Ta₅Mo [#164], (101̄0) surface plane, thickness t = 4.0 Å; r2SCAN+SOC (remark: doubtful: it includes the strain energy of another functional's geometry); surface energy: 3.02 J/m2
CrRh₂Te₄ [#12], (110) surface plane, thickness t = 7.5 Å; r²SCAN; work function: 4.79 eV
Y₃PtGa₃Sn₂ [#189]; PBEsol; density of states within about 0.2 eV of the Fermi level: 0.454 states/eV per atom; shear modulus (Hill average): 32.34 GPa; Young's modulus (Hill average): 85.09 GPa; elastic constant C11: 97.95 GPa; elastic constant C12: 66.90 GPa; elastic constant C13: 53.64 GPa
Ti₃Co₅B₂ [#127], neutral C interstitial, supercell of 40 atoms; LDA; density of states within about 0.4 eV of the Fermi level: 0.642 states/eV per atom